wurtzite gallium nitride, rhodium incorporated on the gallium sublattice (Rh_Ga), charge -1, spin 3/2, about C3v symmetry, nucleus: Rh with 4 N at 2.13 Å, part of the defect and with the most spin by HSE06 (remark: transition-metal guests' couplings missed their lab check; the orbital term is left out, and may be large) → smallest-magnitude eigenvalue of the ¹⁰³Rh hyperfine tensor A 44.3 MHz, intermediate-magnitude principal value of the ¹⁰³Rh hyperfine tensor 44.3 MHz, largest-magnitude eigenvalue of the ¹⁰³Rh hyperfine tensor A 44.7 MHz, A_iso,cp(¹⁰³Rh) 12.7 MHz